Simulation summary

ion-pair production in the gas phase (e + SnH3(NCO) → SnH3⁺ + NCO⁻ + e)
functional: B2GP-PLYP-D3(BJ)//ωB97X-D3(BJ)
remark: not checked against measurements
thermochemical reaction threshold ΔE(0 K): 7.99 eV

Si(001)/Si4O5N2 system, Si dangling bond (backed by three Si, a centre of the Pb family) with added S near the interface, d_int = 0.9 Å (in Si, from interface #1)
functional: r2SCAN
remark: one site in one model; a metastable level in HSE06; a lower structure may be missing; the passivant also bonds to other atoms; a nearby site is lower; a lower state of another sort isn't counted; the same calculation in HSE06 missed its lab check
ε(0/-1) − E_VBM, Si: 0.14 eV

bare Ru(0001) surface, reaction Ru(tmm)(CO)3 → C7H5O3Ru* + H* (by C-H scission; Ru(tmm)(CO)3 = tricarbonyl(trimethylenemethane)ruthenium) at a full inhibitor layer of CF3COOH (bound by CF3COOH → C2O2F3* + ½ H2; 6.3 per nm²), less one molecule per cell,, 1.57 nm² surface unit cell, gas-phase pressure of 10 Pa
functional: transition-state theory on optB88-vdW//r²SCAN+rVV10
remark: not checked against measurements; from a constrained structure, not a true saddle; the inhibitors move aside, over an unknown barrier; the top may be a constrained point on the way into the layer; with estimated vibrations
log10 of the net rate per site in s⁻¹ at 150 °C, ignoring competing reactions: -24.9
log10 of the net rate per site in s⁻¹ at 250 °C, ignoring competing reactions: -20.5
log10 of the net rate per site in s⁻¹ at 350 °C, ignoring competing reactions: -17.4

Nb–Hg pair (neutral atoms, isolated), lowest-energy state found, separate α and β spatial orbitals
functional: scalar-relativistic r²SCAN
number of unpaired electrons (n_α − n_β) at r = 0.9 Å: 5
number of unpaired electrons (n_α − n_β) at r = 1 Å: 5
number of unpaired electrons (n_α − n_β) at r = 1.1 Å: 5
number of unpaired electrons (n_α − n_β) at r = 1.2 Å: 5
number of unpaired electrons (n_α − n_β) at r = 1.3 Å: 5
number of unpaired electrons (n_α − n_β) at r = 1.4 Å: 5

amorphous InGaZnO4 (cooled at 270 K/ps), O atom (bonded to 1 In and 2 Ga; 3.24 Å from the defect) at interstitial H (charge +1; as a hydroxyl; nearest metals Ga at 2.4 Å, Zn at 2.6 Å, Ga at 2.6 Å, In at 2.7 Å and In at 2.7 Å)
functional: r2SCAN
remark: not checked against measurements; a learned potential made the glass; without the cell's charged background, about 0.2 eV higher per unit of positive charge; with the core hole its sign may differ
initial-state O 1s core-level binding energy shift relative to the O average in the defect-free film: 0.56 eV
initial-state chemical shift of the O 1s XPS binding energy from the same atom's defect-free value: 0.04 eV

Ir2ZnB2 (No. 139), DFT-r2SCAN optimised crystal structure
functional: r²SCAN with spin–orbit coupling
average carrier speed at the Fermi level: 5.49 ×10⁵ m/s

OH-terminated amorphous SiO2 (4.1 OH nm⁻²), reaction O-[C3H9Si]* + WF6 → O-WF5* + [C3H9Si]F at a full inhibitor layer of (dimethylamino)trimethylsilane (bound by SiMe3(NMe2) + H* → SiC3H9* + C2H7N; 2.8 per nm²), 1.45 nm² surface unit cell, gas-phase pressure of 10 Pa
functional: transition-state theory on optB88-vdW//r²SCAN+rVV10
remark: not checked against measurements; one patch of a glass that a learned potential made; the slab has a lower form; with estimated vibrations
Arrhenius activation energy referenced to the adsorbed state at 400 °C: 1.55 eV
lg(k/s⁻¹) for the reaction starting from the adsorbed state, 400 °C: -1.0
log10 of the back-reaction rate constant in s⁻¹ at 400 °C: 1.3
log10 of the reaction probability at 400 °C: -14.3

shorted metal-ferroelectric-metal structure of Pca2_1 Hf0.5Zr0.5O2(001) with Ti-terminated TiN(111) as top and bottom electrodes, 8 cation planes thick, ordered alloy, rock-salt TiN strained to fit the film, abrupt single-domain model, polarization counted from cubic fluorite, polarized from bottom to top, with one O vacancy between cation planes 1 and 2 from the bottom, on a site that is threefold in the bulk, one per 79 Å², neutral cell
functional: spin-polarized r²SCAN+rVV10 on geometries relaxed without spin
remark: not checked against measurements; the film became distorted at an interface
uncorrected vacancy formation energy referenced to O2 at 0 K: 6.29 eV

Al substituting for one Ti atom 1.3 Å beneath the Si-terminated (021) surface of C49-TiSi2, axes a < c < b, Al relaxes off the site
functional: r²SCAN+rVV10 on rescaled rev-vdW-DF2 geometries
remark: the same calculation in rev-vdW-DF2 missed its lab check on pure metals; the real surface would probably be partly covered by its own adatoms; reference state: metastable, as a structure with a displaced host atom lies lower
segregation energy E_seg with respect to the same type of site at a depth of 4.5 Å (negative if this site is favoured): -1.17 eV

TiCp2Cl2 adsorbed on bare Cu(111), adsorbed without dissociation, 1.14/nm²
functional: vdW-DF2
shortest Cl(adsorbate)-Cu(surface) bond length: 2.57 angstrom

anatase (titanium(IV) oxide), point defect Cr_{Ti}, most stable configuration of each charge state
functional: DD-r²SCAN
remark: not checked against measurements
trap level E_t − E_v (−/0): 1.90 eV
shift per unit pressure of the (0/-1) defect level measured from the valence band edge, E_T − E_V: 11 meV/GPa
pressure coefficient of E_C − ε(0/-1): -13 meV/GPa

clean Si(001)-(2×1), reaction SbH3(g) → SbH2* + H* (dissociative adsorption) at neighbouring atoms of two dimers in one row (bare Ge and bare Ge), surface supercell of 2.36 nm²
functional: r²SCAN+rVV10
ZPE contribution to the overall reaction energy, from the separated reactants to the product: 0.07 eV

gas-phase dissociative ionization e⁻ + RuCp(CO) → RuCp⁺ + CO + 2 e⁻
functional: CCSD(T)//ωB97X-D3(BJ)
remark: not checked against measurements; some of this molecule's thresholds have a large triples correction
thermochemical reaction threshold ΔE(0 K): 7.99 eV

H at an interstitial site in amorphous In-Ga-Zn oxide (In:Ga:Zn = 2:3:1 at. ratio), mean over O sites coordinated by 2 Ga and 1 Zn
functional: r2SCAN
remark: a learned potential made the glass; not checked against measurements
energy relative to the average O site, charge +1: -0.08 eV

the gas-phase dissociation GeMe(OH)3 → GeMe(OH)2 + OH
functional: CCSD(T)//ωB97X-D3(BJ)
remark: not checked against measurements
dissociation energy at 0 K: 4.68 eV

isolated Pb atom on a suspended pristine 1H-WSe2 monolayer, adatom at its binding site
functional: r²SCAN+rVV10
Pb Bader charge: 0.17 e
m_Hirshfeld(Pb): 1.49 Bohr magnetons
total magnetisation: 2 Bohr magnetons
closest Pb–Se distance: 2.80 angstrom